HoErHfB6 (P6mm) by r2SCAN+rVV10 -> E_f -0.86 eV atom⁻¹
SrAu₂Zn₉ (No. 141) by DFT (r2SCAN) -> modulus of rigidity 41 GPa, Young's modulus E 106 GPa
Mg₃₈GeO₄₀ (No. 1) by hybrid DFT (HSE06) -> magnetic moment 0.00 μB/atom
Ba₄SmSbS₄ (No. 87) by r2SCAN+rVV10 -> mass density 4.85 g/cm3, energy relative to the most stable decomposition products 76 meV per atom
ScIn₃O₆ (No. 146) by DFT (r2SCAN) -> calculated direct band gap 2.89 eV
K2TaNbO6 (P4mm), (210) surface by DFT (r2SCAN) -> E_surf 1.15 J m-2
SrPtO₃ (No. 62) by r2SCAN+rVV10 -> surface energy weighted by Wulff facet area fractions 0.98 J m-2, Wulff area fraction of the main facet family 57 %, flatness of the equilibrium crystal shape 1.16, sphericity of the Wulff shape 0.81, ΔE_f (5 nm particle) -1.629 eV atom⁻¹
ScNi₃ (No. 92) by DFT (r2SCAN) -> bulk elastic modulus 163 GPa
KHf2S4 (Pnma) by DFT (r2SCAN) -> bulk elastic modulus 71 GPa
Ca₃Cr₂O₈ (No. 167) by DFT (r2SCAN) -> volume per atom 13.1 Å3/atom
FeNi₆Si (No. 225), (100) surface by DFT (r2SCAN) -> E_surf 2.52 J m-2
Zn₁₂Sn₅Si₇N₂₄ (No. 1), aluminum incorporated on the silicon sublattice (Al_Si) by the study of a defect (r2SCAN+rVV10, against HSE06's band edges, with one trapped carrier's self-interaction removed) -> defect formation energy E_f (E_F at midgap, most favorable chemical potentials) 0.21 eV
cubic antiperovskite Mg₃AsN, selenium incorporated on the nitrogen sublattice (Se_N) by a hydrogen-like model (on r2SCAN+rVV10's band mass) (remark: a hydrogen-like estimate) -> HSE06 selenium donor ionization energy 0.01 eV, HSE06 energy separation between the deepest defect level and the nearest band edge 0.01 eV
Pd4B (P4122) by DFT (r2SCAN) -> volume per atom 13.6 Å3/atom
ordered In₀.₇₅Ga₀.₂₅N (No. 186) by DFT (r2SCAN) -> E_f -0.21 eV atom⁻¹
MgO (Fm-3m) by r2SCAN+U -> E_f -3.05 eV atom⁻¹; vs measured: formation enthalpy = -601.6 kJ/mol
TaNbV₁₆N₁₈ (No. 187) by DFT (PBEsol) -> modulus of rigidity 266 GPa, Young's modulus E 640 GPa
Sr₁₀As₂Se₇ (No. 58) by hybrid DFT (HSE06) -> calculated energy band gap 1.61 eV
TiPtSi (F-43m) by r2SCAN+rVV10 -> bulk elastic modulus 184 GPa
MnTcSi₁₄N₃₂ (No. 2) by DFT (r2SCAN) -> volume per atom 7.5 Å3/atom
Ti₄Os₅Ge (No. 12), (310) surface by DFT (r2SCAN) -> E_vac − E_F 4.19 eV
HgSi₂O₄ (No. 166) by hybrid DFT (HSE06) -> E_f -2.47 eV atom⁻¹
NiPt₂ (No. 164), (0001) surface by DFT (r2SCAN) -> E_surf 1.14 J m-2
CsHf₆Te₂Se₂ (No. 99) by r2SCAN+rVV10 -> bulk elastic modulus 49 GPa
Cs4(NH2)2S (P4/mbm), (201) surface by r2SCAN+rVV10 -> VBM depth below vacuum 2.17 eV
Ti₂TaIr₃ (No. 51) by DFT (r2SCAN) -> mass density 15.46 g/cm3, energy relative to the most stable decomposition products 56 meV per atom, atomization energy per atom 7.26 eV atom⁻¹, density of states at the Fermi level 0.84 per eV per atom
Tl₂MgS₂ (No. 72) by r2SCAN+rVV10 -> E_f -0.81 eV atom⁻¹
ordered In₀.₅Ga₀.₅Bi (No. 122), face: (0 0 1) by a learned potential, on slabs that it relaxed and DFT didn't -> mean surface energy γ of the equilibrium morphology (slabs relaxed by ML force field, not by DFT) 0.47 J m-2, relative area of the predominant {hkl} family on the equilibrium crystal shape (ECS), from MLIP-optimized slabs without DFT reoptimization 38 %, equilibrium crystal shape (ECS) flatness (slabs relaxed by ML potential, not DFT) 1.01, equilibrium morphology elongation (slabs optimised with an ML potential, not with DFT) 1, sphericity Ψ of the Wulff construction from slabs optimized with a machine-learned interatomic potential and not with DFT 0.96, area fraction of {001} facets in the Wulff shape (MLIP-relaxed slabs, no DFT relaxation) 0.00 %
FeCo₂Si₃ (No. 62), (001) surface by DFT (r2SCAN) -> E_surf 2.45 J m-2
SrMgCl₄ (No. 88) by r2SCAN+rVV10 -> magnetic moment 0.00 μB/atom
SrRuO₄ (No. 174) by hybrid DFT (HSE06) -> calculated energy band gap 2.44 eV
K₈Tl₃Nb₂O₆F₉ (No. 139) by DD-RSH-CAM with spin-orbit coupling -> calculated energy band gap 4.42 eV